{"compound": "Ag5Al", "space_group": "P-62m", "system": "(10-10) surface, 8.6 Å film", "method": "PBEsol", "work function [eV]": 4.42}
{"compound": "CuAg₂Mg", "space_group": "I4/mmm", "system": "(100) surface, slab thickness = 10.0 Å", "method": "r2SCAN", "computed band gap [eV]": 0.00}
{"compound": "Hg₂SnZnPb₄Te₈", "space_group": "C2/m", "method": "PET-MAD-S 1.6 (machine-learned potential)", "bulk modulus [GPa]": 43}
{"compound": "Pb3CdSnTe5", "space_group": "Cm", "system": "(010) surface, 9.0 Å film", "method": "vdW-DF2", "remark": "doubtful: it includes the strain energy of another functional's geometry", "surface energy [J/m2]": 0.15}
{"compound": "L21 AlFeCo₂", "system": "point defect Sn_{Fe}, 1 out of 8", "method": "PBEsol", "density of states within about 0.4 eV of the Fermi level [states/eV per atom]": 0.458, "spin polarisation near the Fermi level [%]": 0.05, "net spin moment of the cell [μB]": 35.88, "largest spin moment on one atom [μB]": 2.778}
{"compound": "Al₃Ga₂In₃P₈", "space_group": "Pm", "system": "point defect Pᵢ×, simulation box of 32 atoms", "method": "r2SCAN", "remark": "doubtful", "net spin moment of the cell [μB]": 1, "largest spin moment on one atom [μB]": 0.188}
{"compound": "Ta5W3", "space_group": "P4/mmm", "system": "neutral W-on-Ta antisite (site 1 of 3), 32-atom cell, Ta-rich", "method": "PBEsol", "formation energy [eV]": 0.24}
{"compound": "GaNi₂Zr", "system": "slab cut parallel to the (110) plane, around 8 Å in thickness", "method": "WC", "computed band gap [eV]": 0.00}
{"compound": "NbVO₄", "space_group": "Pbcn", "system": "(010) surface, slab thickness = 5.7 Å", "method": "PBEsol+DMFT", "largest lasting moment of a d shell in the paramagnet [μB]": 1.897, "largest instantaneous moment of a d shell [μB]": 2.122}
{"compound": "Au₂ScSi", "space_group": "Cmcm", "system": "(110) surface, slab thickness = 11.1 Å", "method": "PBEsol", "surface energy [J/m2]": 1.57}
{"compound": "Rh3Ga", "space_group": "I4/mmm", "method": "r2SCAN", "formation energy [eV/atom]": -0.35}
{"compound": "orthorhombic lanthanum titanium trioxide", "space_group": "Pnma", "method": "HSE06", "remark": "doubtful: it includes the strain energy of another functional's geometry", "formation energy [eV/atom]": -3.30}
{"compound": "ZrTe", "space_group": "P-6m2", "system": "Na substituting for Zr, 1 in 18", "method": "PET-OMAD-S (machine-learned potential)", "substitution energy [eV]": 0.79}
{"compound": "BiPd₆Ca", "space_group": "P4/mmm", "system": "point defect Zr_{Ca}, 1 out of 4", "method": "HSE06", "substitution energy [eV]": -1.53}
{"compound": "BaO₆Br₂", "space_group": "C2/c", "method": "HSE06", "computed widest gap near the Fermi level [eV]": 6.170, "computed gap between filled and empty levels [eV]": 6.170}
{"compound": "Rh₆Ta₇", "space_group": "R3̄m", "method": "PBEsol", "bulk modulus [GPa]": 260}